{"compound": "TiSnS3Se", "space_group": "P3m1, no. 156", "system": "-1.5% (0001) biaxial strain", "method": "LDA", "energy relative to the unstrained structure [meV/atom]": 5.091, "average in-plane stress (tensile positive) [GPa]": -2.738}
{"compound": "ordered Ge0.3125Si0.6875", "space_group": "Pm, no. 6", "system": "-1% (010) biaxial strain", "method": "r²SCAN", "energy relative to the unstrained structure [meV/atom]": 2.851, "average in-plane stress (tensile positive) [GPa]": -2.169}
{"compound": "orthorhombic SiS2", "space_group": "Ibam, no. 72", "system": "+0.8% (001) biaxial strain", "method": "SevenNet-0+D3(BJ) (machine-learned potential)", "energy relative to the unstrained structure [meV/atom]": 0.256, "average in-plane stress (tensile positive) [GPa]": 0.207}
{"compound": "ordered Mg0.75Zn0.25Te", "space_group": "Cmmm, no. 65", "system": "+1.5% strain applied along the [001] axis", "method": "GGA-PBEsol", "energy relative to the unstrained structure [meV/atom]": 1.245, "uniaxial stress (+ tensile, − compressive) [GPa]": 1.068}
{"compound": "Fe", "space_group": "Fm-3m", "system": "-0.8% biaxial strain in the (001) plane", "method": "EAM (force field)", "energy relative to the unstrained structure [meV/atom]": 0.479, "average in-plane stress (tensile positive) [GPa]": -0.860}
{"compound": "Mo2SSe3", "space_group": "Imm2", "system": "-1% biaxial strain in the (010) plane", "method": "PET-OMAD-S+D3(BJ) (machine-learned potential)", "energy relative to the unstrained structure [meV/atom]": 2.861, "average in-plane stress (tensile positive) [GPa]": -2.555}
{"compound": "LaOBiS2", "system": "isolated sheet, both in-plane lattice constants changed by +0.8%", "method": "PET-OMat-S (machine-learned potential)", "energy relative to the unstrained structure [meV/atom]": 1.439, "mean normal membrane stress (tension positive) [N/m]": 1.732}
{"compound": "Sr2TiRuO6", "space_group": "P4/mmm, no. 123", "system": "+3.6% (100) biaxial strain", "method": "GGA-PBEsol", "remark": "doubtful", "energy relative to the unstrained structure [meV/atom]": 27.56, "average in-plane stress (tensile positive) [GPa]": 10.36}
{"compound": "wurtzite CdSe", "system": "-1.6% (11-20) biaxial strain", "method": "GGA-PBEsol", "energy relative to the unstrained structure [meV/atom]": 3.272, "average in-plane stress (tensile positive) [GPa]": -1.033}
{"compound": "W6GaAl", "space_group": "Pm-3", "system": "+2.4% uniaxial strain along [110]", "method": "PET-MAD-S 1.6 (machine-learned potential)", "energy relative to the unstrained structure [meV/atom]": 7.723, "uniaxial stress (+ tensile, − compressive) [GPa]": 6.714}
{"compound": "ordered Hf0.75Zr0.25O2", "space_group": "I-42m, no. 121", "system": "+1.5% (100) biaxial strain", "method": "GGA-PBEsol", "energy relative to the unstrained structure [meV/atom]": 6.326, "average in-plane stress (tensile positive) [GPa]": 5.822}
{"compound": "SiGe", "space_group": "Pmm2", "system": "-1.5% biaxial strain in the (001) plane", "method": "GGA-PBE", "energy relative to the unstrained structure [meV/atom]": 4.664, "average in-plane stress (tensile positive) [GPa]": -2.308}
{"compound": "Ti2NbN3", "space_group": "I4/mmm, no. 139", "system": "+2.25% (001) biaxial strain", "method": "PET-OMat-S (machine-learned potential)", "energy relative to the unstrained structure [meV/atom]": 17.74, "average in-plane stress (tensile positive) [GPa]": 11.85}
{"compound": "ordered In0.5Ga1.5O3", "space_group": "R3, no. 146", "system": "+3% (0001) biaxial strain", "method": "GFN1-xTB (tight binding)", "energy relative to the unstrained structure [meV/atom]": 15.49, "average in-plane stress (tensile positive) [GPa]": 7.161}
{"compound": "La2SSe2", "space_group": "P-6m2, no. 187", "system": "-1.2% (10-10) biaxial strain", "method": "r²SCAN", "energy relative to the unstrained structure [meV/atom]": 2.187, "average in-plane stress (tensile positive) [GPa]": -0.854}
{"compound": "ordered ZnS0.5Se0.5", "space_group": "P3m1, no. 156", "system": "+3% equibiaxial strain in (0001), other strain components zero", "method": "PET-OMat-S (machine-learned potential)", "energy relative to the unstrained structure [meV/atom]": 16.96, "average in-plane stress (tensile positive) [GPa]": 3.841}
{"compound": "W2MoS3Se3", "space_group": "Cm", "system": "-0.8% biaxial strain in the (001) plane", "method": "PET-OMat-S+D3(BJ) (machine-learned potential)", "energy relative to the unstrained structure [meV/atom]": 1.095, "average in-plane stress (tensile positive) [GPa]": -1.174}
{"compound": "Hf4AlN3", "space_group": "P63/mmc", "system": "+0.5% biaxial strain in the (0001) plane", "method": "PET-MAD-S 1.6 (machine-learned potential)", "energy relative to the unstrained structure [meV/atom]": 0.655, "average in-plane stress (tensile positive) [GPa]": 1.552}
{"compound": "4H-ZnS", "space_group": "P63mc, no. 186", "system": "+3.6% (0001) biaxial strain", "method": "GGA-PBEsol", "energy relative to the unstrained structure [meV/atom]": 22.08, "average in-plane stress (tensile positive) [GPa]": 5.146}
{"compound": "ZrNb3Mo2N6", "space_group": "P3m1", "system": "+2.4% biaxial strain in the (0001) plane, other dimensions held", "method": "PET-OMAD-S (machine-learned potential)", "energy relative to the unstrained structure [meV/atom]": 23.90, "average in-plane stress (tensile positive) [GPa]": 14.30}
{"compound": "1T-HfSe2", "space_group": "P-3m1, no. 164", "system": "+3% equibiaxial strain in (0001), other strain components zero", "method": "CHGNet 0.3.0+D3(BJ) (machine-learned potential)", "energy relative to the unstrained structure [meV/atom]": 9.985, "average in-plane stress (tensile positive) [GPa]": 1.984}
{"compound": "trigonal Se", "space_group": "P3221", "system": "+1% biaxial strain in the (0001) plane, other dimensions held", "method": "r²SCAN+D3(BJ)", "energy relative to the unstrained structure [meV/atom]": 0.310, "average in-plane stress (tensile positive) [GPa]": 0.264}
{"compound": "D022 TiAl3", "space_group": "I4/mmm", "system": "+3% biaxial strain in the (001) plane, other dimensions held", "method": "GGA-PBEsol", "remark": "doubtful", "energy relative to the unstrained structure [meV/atom]": 22.48}
{"compound": "SnSi3C2Ge2", "space_group": "Cm, no. 8", "system": "+0.5% (001) biaxial strain", "method": "GFN1-xTB (tight binding)", "energy relative to the unstrained structure [meV/atom]": 0.460, "average in-plane stress (tensile positive) [GPa]": 0.890}
{"compound": "SnSe", "system": "sheet, +1.5% biaxial strain in its plane", "method": "PET-OMat-S (machine-learned potential)", "energy relative to the unstrained structure [meV/atom]": 4.661, "mean normal membrane stress (tension positive) [N/m]": 1.028}
{"compound": "TaO2F", "space_group": "P42/mmc, no. 131", "system": "-1.5% (001) biaxial strain", "method": "GGA-PBE", "energy relative to the unstrained structure [meV/atom]": 11.42, "average in-plane stress (tensile positive) [GPa]": -7.831}
{"compound": "Ir2Pd3", "space_group": "Immm, no. 71", "system": "sheared by +2.4% between the [001] and [100] axes", "method": "MACE-MPA-0 (machine-learned potential)", "energy relative to the unstrained structure [meV/atom]": 1.508, "τ_shear [GPa]": 1.360}
{"compound": "Ti5Nb", "space_group": "Pmmm", "system": "-2.4% biaxial strain in the (010) plane", "method": "PET-MAD-S 1.6 (machine-learned potential)", "remark": "doubtful: it relaxed to a cell whose proportions differ from the given one's by over 8%", "energy relative to the unstrained structure [meV/atom]": 5.994, "average in-plane stress (tensile positive) [GPa]": -1.172}
{"compound": "WMoS3Se", "space_group": "P3m1, no. 156", "system": "-1.5% (0001) biaxial strain", "method": "SevenNet-l3i5+D3(BJ) (machine-learned potential)", "energy relative to the unstrained structure [meV/atom]": 6.502, "average in-plane stress (tensile positive) [GPa]": -3.966}
{"compound": "Ag6SnSb", "space_group": "Pmm2", "system": "+3% biaxial strain in the (001) plane, other dimensions held", "method": "GGA-PBE", "remark": "doubtful", "energy relative to the unstrained structure [meV/atom]": 17.35}
{"compound": "RuSbAs", "space_group": "Pmn21, no. 31", "system": "-1% (010) biaxial strain", "method": "GGA-PBE", "energy relative to the unstrained structure [meV/atom]": 3.758, "average in-plane stress (tensile positive) [GPa]": -3.051}
{"compound": "TaW", "space_group": "Cmmm", "system": "+1% uniaxial strain along [010]", "method": "SevenNet-0 (machine-learned potential)", "energy relative to the unstrained structure [meV/atom]": 0.808, "uniaxial stress (+ tensile, − compressive) [GPa]": 1.509}